According to DFT-r2SCAN, ScAgAl2 (Pnma) has a V_zz(Sc) of 0.98 ×10²¹ V/m², a η of the EFG at Sc of 0.74, a size of the Sc NMR quadrupolar coupling C_Q of 5.24 MHz, a highest Sc NQR frequency of 1.06 MHz, a V_zz(Ag) of -1.43 ×10²¹ V/m² and a η of the EFG at Ag of 0.70.
At the r2SCAN+rVV10 level, Au1 Se2 Sr1 Te1 Y1 (Cmcm) shows a V_zz(Sr) of -2.22 ×10²¹ V/m², a η of the EFG at Sr of 0.62, a size of the Sr NMR quadrupolar coupling C_Q of 16.3 MHz, a highest Sr NQR frequency of 2.64 MHz, a V_zz(Y) of 3.41 ×10²¹ V/m² and a η of the EFG at Y of 0.09.
According to r2SCAN+rVV10, C₁₀H₁₀CdCl₂N₂ (P2₁/c) has a V_zz(N) of -7.21 ×10²¹ V/m², a η of the EFG at N of 0.25, a size of the N NMR quadrupolar coupling C_Q of 3.56 MHz, a highest N NQR frequency of 2.89 MHz, a V_zz(Cd) of -7.60 ×10²¹ V/m² and a η of the EFG at Cd of 0.05.
At the DFT-r2SCAN level, Zr5CuIn3 (P-62m) shows a V_zz(Cu) of -0.76 ×10²¹ V/m², a η of the EFG at Cu of 0.00, a size of the Cu NMR quadrupolar coupling C_Q of 4.03 MHz and a highest Cu NQR frequency of 2.01 MHz.